{"compound": "Sr3MgGe5O14", "space_group": "P321", "system": "(10-10) surface", "method": "r2SCAN", "γ_surf [J/m²]": 1.0}
{"compound": "orthorhombic FePt4Ga2", "space_group": "Ibam", "method": "r2SCAN", "magnetic moment [μB/atom]": 0.0}
{"compound": "orthorhombic Sm2GeSi", "space_group": "Amm2", "method": "r2SCAN", "average vacancy-set energy [eV]": 2.01}
{"compound": "Sr4InO5", "space_group": "I4", "method": "r2SCAN", "compression modulus [GPa]": 90}